We ran PBEsol on a Pb_Al center in Sc6Al2N (scandium aluminum nitride) (Fm-3m) (1 in 8) and found that its substitution energy is -0.29 eV. We ran PBEsol on a neutral V_Rb center in CsRbK2OI2 (I4mm) (35-atom cell) and found that its net spin magnetisation per cell is 1 Bohr magnetons and its largest atomic spin magnetic moment is 0.337 Bohr magnetons. We ran GAM on intermetallic Co3Al4 (C2/m) and found that its theoretical bandgap is 0.00 eV. We ran EAM (force field) on the (010) surface of TiMo3 (Immm) (6.6 Å film) and found that its surface energy per unit area is 1.95 J m⁻². We ran PBEsol on an Ag_Zn center in intermetallic BaCaZn (P4/nmm) (1 in 8) and found that its DOS near EF (about ±0.4 eV) is 0.930 states/eV per atom. When ordered CsK0.5Rb0.5As3 (Fmm2) is calculated with HSE06, the mass density is 3.660 g cm⁻³, the mean nearest-neighbour distance is 2.902 Å, the a is 9.109 Å, the unit cell dimension b is 16.32 Å, the unit-cell edge length c is 10.25 Å and the mean nearest-neighbour (NN) distance of rubidium for a coordination number of 10 is 3.629 Å. We ran PBEsol on a neutral V_Ag center in intermetallic LaAg2Al3 (P6/mmm) (36-atom cell, from the pure elements) and found that its formation energy E_f is 0.84 eV. When In4AsP3S8Se8 (C2) is calculated with PBEsol, the electron band mass is 0.96 m₀.